r2SCAN+rVV10 predicts that an O atom (in C2H7InNO; bonded to H and In) of the adsorbed product of the step O-In(NMe2)2* + H2O → O-In(NMe2)(OH)* + HNMe2 (earlier: In(NMe2)3 monomer binds at O-H and loses NMe2 as HNMe2) on hydroxyl-covered wurtzite-type ZnO(0001) bearing 5.6 bridge-bonded OH groups per square nanometer (coverage 0.92 per nm²) (remark: the slab has an unscreened polarization field; the product may have lower forms) has a length of the O–H bond of 0.96 Å, a length of the O–In bond of 2.01 Å and a z − z(top heavy atom of the adsorbate-free surface) of 3.5 Å.
r2SCAN+rVV10 gives a surface O atom (bonded to H and 2 Zr, and to Zr of the adsorbate; level with the adsorbate-free surface's top heavy atom) beside the adsorbed product of the step O-H* + Zr(NEtMe)4 → O-Zr(NEtMe)3* + HNEtMe on OH-terminated m-ZrO$_{2}$(001) (7.5 bridging OH nm⁻²) (coverage 0.93 per nm²) (remark: the product may have lower forms) a length of the O–H bond of 0.96 Å, a minimum O–Zr bond length of 2.19 Å, a largest bond length d(O–Zr) of 2.35 Å and a surface–adsorbate O–Zr bond length of 2.23 Å.
r2SCAN+rVV10 predicts that an O atom (bonded to H and C; donating an H bond to F) of intact adsorbed HCOOH on amorphous HfO$_{2}$ surface at a coverage of 6.7 F atoms per nm² (coverage 0.84 per nm²) (remark: one small patch, and a learned potential made the glass; the surface is metastable, as it has a lower form; at best metastable, as a reacted form is lower; a bond of the surface opens) has a length of the O–H bond of 1.03 Å, a length of the O–C bond of 1.27 Å, a hydrogen-bond distance from the donated H to the F acceptor of 1.44 Å and a z − z(top heavy atom of the adsorbate-free surface) of 0.4 Å.
r2SCAN+rVV10 gives an O atom (in HO2; bonded to H and O) of reacted O2 (turned into HO2 (with H from the slab, on Si)) on α-cristobalite SiO$_{2}$(101), 4.9 Si-H nm⁻² (coverage 0.61 per nm²) (remark: other products may be lower) a length of the O–H bond of 0.97 Å, an interatomic distance between bonded O atoms of 1.47 Å and a z − z(top heavy atom of the adsorbate-free surface) of 1.4 Å.
r2SCAN+rVV10 gives an O atom (bonded to H and C, and to Cu of the surface; donating an H bond to O) of intact adsorbed iPrOH on Cu$_{2}$O(111) (clean surface) (coverage 0.81 per nm²) (remark: another termination may be more stable; the surface is metastable, as it has a lower form; includes a rearrangement of the slab) a length of the O–H bond of 0.98 Å, a length of the O–C bond of 1.46 Å, an interatomic distance of the O-Cu bond (adsorbate to substrate) of 1.91 Å, a hydrogen-bond distance from the donated H to the O acceptor of 1.88 Å and a z − z(top heavy atom of the adsorbate-free surface) of 1.2 Å.